4H-SiC, Pt(Si), 4H polytype, charge +1, spin 1/2, on the hexagonal site of Si, about Cs symmetry, nucleus: C with 4 Si at 1.88 to 1.89 Å, 4.79 Å from the atom with the most spin by HSE06 → ¹³C hyperfine A-tensor eigenvalue closest to zero 8.54 MHz, A(¹³C) principal value (second largest in magnitude) 8.62 MHz, A(¹³C) principal value (largest in magnitude) 15.5 MHz, core-polarization contribution to the ¹³C isotropic hyperfine coupling constant -2.19 MHz
C (Fd-3m, cubic), (S(C)–Mg(C)) defect complex, charge -1, spin 1/2, about Cs symmetry, nucleus: C with 3 C at 1.47 to 1.52 Å and 1 Mg at 1.80 Å, 2.61 Å from the atom with the most spin by HSE06 (remark: this charge is never the stable one; probably depends on the cell's size) → ¹³C hyperfine A-tensor eigenvalue closest to zero 22.5 MHz, A(¹³C) principal value (second largest in magnitude) 23.0 MHz, A(¹³C) principal value (largest in magnitude) 29.5 MHz, core-polarization contribution to the ¹³C isotropic hyperfine coupling constant -1.63 MHz